Simulation summary

Q: What does rVV10 give for TiPt2S3Se3 (space group P3m1)?
A: The near-Fermi-level density of states (DOS, window half-width ≈ 0.2 eV) is 0.179 states/eV per atom, the modulus of rigidity (Hill average) is 25.84 GPa, the Young's modulus E in the Hill approximation is 64.90 GPa, the elastic stiffness constant C11 is 139.8 GPa, the elastic stiffness constant C12 is 43.44 GPa and the elastic stiffness constant C13 is 25.14 GPa.

Q: What does r2SCAN give for rocksalt scandium phosphide?
A: The near-Fermi-level density of states (DOS, window half-width ≈ 0.2 eV) is 0.104 states/eV per atom.